{"formula": "(11-20) rhombohedral Li2CdSnGe2 surface", "sg": "R3m, no. 160", "case": "4.5 Å thick", "xc": "DFT (PBEsol)", "E_vac − E_CBM [eV]": 3.6}
{"formula": "orthorhombic PdNiGeSi", "sg": "Pmn21, no. 31", "xc": "DFT (PBEsol)", "formation energy [eV/atom]": -0.5}
{"formula": "orthorhombic SiSe2", "sg": "Ibam", "case": "neutral O interstitial, 36-atom cell, Si-rich", "xc": "r²SCAN+D4", "remark": "doubtful: it includes the strain energy of another functional's geometry", "formation energy E_f [eV]": -1.4}
{"formula": "MoTe2", "case": "sheet", "xc": "DFT (PBE)", "computed VBM–CBM gap [eV]": 1.1}
{"formula": "monoclinic MgPb3I8", "sg": "P2/m, no. 10", "case": "sheet, 1L", "xc": "PBE+D3(BJ)", "E_vac − E_VBM [eV]": 6.2}
{"formula": "orthorhombic NbW2MoSe8", "sg": "Pmm2, no. 25", "case": "point defect Mo(W)⁰ (site 1 of 2), 24 atoms per supercell, pure elements as reference", "xc": "PBE+D3(BJ)", "formation energy E_f [eV]": -0.4}
{"formula": "(010) orthorhombic TaWMo surface", "sg": "Fmm2, no. 42", "case": "9.2 Å thick", "xc": "DFT-LDA", "computed VBM–CBM gap [eV]": 0.0}
{"formula": "tetragonal CaMnFeAs2", "sg": "I-4m2, no. 119", "xc": "DFT (PBEsol)", "total magnetic moment per atom [μB per atom]": 0.5}
{"formula": "trigonal Ga2AlAs3", "sg": "P3m1, no. 156", "xc": "HSEsol", "computed largest gap near E_F [eV]": 1.262, "computed E_gap (HOMO-LUMO) [eV]": 1.262}
{"formula": "Be5ZnO6", "sg": "Cm", "xc": "DFT (PBE)", "cell length a [Å]": 14.79, "b-axis length [Å]": 2.780, "c-axis lattice parameter [Å]": 4.564, "ρ_calc [g/cm3]": 3.653, "mean distance to the closest neighbouring atom [Å]": 1.673, "mean separation ⟨d⟩ between zinc and its 4 closest neighbors [Å]": 1.931}
{"formula": "(100) tetragonal In2GaSb3 surface", "sg": "I-4m2, no. 119", "case": "4.6 Å thick", "xc": "DFT (PBE)", "mean distance to the closest neighbouring atom [Å]": 2.751, "film thickness (nucleus to nucleus) [Å]": 3.289, "shortest interatomic distance d_min [Å]": 2.651}
{"formula": "tetragonal PtS", "xc": "HSE06@PBE", "computed smallest valence-to-conduction band gap at the same k-point [eV]": 1.608, "lab value": "optical gap 0.8 eV (tetragonal, B17, polycrystal)"}